{"formula": "amorphous SiO2 with 4.1 OH per nm²", "case": "trichloro(cyclopentadienyl)hafnium adsorbed on a full inhibitor layer of (dimethylamino)trimethylsilane (bound by SiMe3(NMe2) + H* → SiC3H9* + C2H7N; 2.8 per nm²), 1.45 nm² cell", "xc": "transition-state theory on ωB97M-V//r2SCAN+rVV10", "remark": "not checked against measurements; one patch of a glass that a learned potential made; the slab has a lower form; with estimated vibrations", "log10 of the rate coefficient for molecular desorption in s⁻¹ at 150 °C": 10.9, "log10 of the rate coefficient for molecular desorption in s⁻¹ at 250 °C": 12.3}
{"formula": "gas-phase bond fission of SiHF2Cl yielding SiHFCl + F", "xc": "r2SCAN-D4//ωB97X-D3(BJ)", "remark": "not checked against measurements", "dissociation energy at 0 K [eV]": 6.66}
{"formula": "β-silicon nitride", "case": "Hf atom occupying a Si lattice site, charge 0, atom: N with 3 Si at 1.76 to 1.77 Å and 1 Hf at 2.85 Å, 2.8 Å from the defect", "xc": "PBEsol ΔSCF on r2SCAN geometries", "remark": "such values missed their lab check", "N 1s XPS chemical shift vs. the equivalent site in the defect-free crystal [eV]": 0.36, "N 1s core-level binding energy shift relative to the average over N sites in the perfect crystal [eV]": 0.45}
{"formula": "unsupported (110) nanosheet comprising 8 cationic layers of orthorhombic Pca21-HfO2", "case": "polar axis [001], 3 added O (peroxo) per side per 36 Å² cell", "xc": "one-shot HSE06 on r2SCAN+rVV10 orbitals and geometries", "remark": "this method missed its lab check; the k-mesh can miss a band edge", "ionization energy (IE) from the bulk VBM to the higher of the two faces' vacuum levels [eV]": 9.46, "IP (bulk VBM, lower-vacuum-level side) [eV]": 9.01}
{"formula": "Cu at the coincidence interface between Ru(0001) and β-Si3N4(0001)", "case": "one solute atom per 1.58 nm², with Si3N4 strained 2.6% and 2.6% to fit a 25:3 surface-cell match at 30° rotation", "xc": "PBEsol", "remark": "the same calculation in r2SCAN missed its lab check; an idealized interface, with no sites tried inside the Si3N4; includes a transfer of charge that parted faces wouldn't have", "solute-induced change in the work of separation per solute atom in the Rice-Wang model, solute on the Si3N4 side after fracture (negative = embrittling) [eV]": 0.69}
{"formula": "low-density a-InGaZnO4 model with ρ = 5.24 g·cm⁻³", "case": "O atom (bonded to 1 In, 1 Ga and 2 Zn; 3.45 Å from the defect) at an O vacancy (charge 0; the missing O was bonded to 1 Ga and 3 Zn; nearest metals Ga at 1.6 Å, Zn at 1.7 Å, Zn at 2.5 Å, Zn at 2.6 Å and Zn at 3.7 Å)", "xc": "r²SCAN", "remark": "such values missed their lab check; a learned potential made the glass", "nuclear quadrupole coupling constant C_Q of ¹⁷O [MHz]": -2.18, "electric field gradient asymmetry parameter": 0.88}
{"formula": "a-InGaZnO (In:Ga:Zn = 2:2:1)", "case": "In atom (bonded to 5 O and 1 H; to 5 O without the defect; 1.92 Å from the defect) at interstitial H (charge -1; as H on metal; nearest metals In at 1.9 Å, In at 1.9 Å, Zn at 3.0 Å, Ga at 3.3 Å and In at 3.4 Å)", "xc": "LAK on r2SCAN geometries", "remark": "such values missed their lab check, which had only other elements; a learned potential made the glass; usually not the lowest form at this charge; the sign means little, as η is near 1", "¹¹⁵In C_Q [MHz]": -172}
{"formula": "In2O3 (amorphous)", "case": "In atom (bonded to 6 O at 2.09 to 2.35 Å) (the higher in coupling of 2 such), quenched structure 1, no defects", "xc": "r2SCAN with semicore states", "remark": "such values missed their lab check, which had only other elements; a learned potential made the glass", "¹¹⁵In C_Q [MHz]": 255}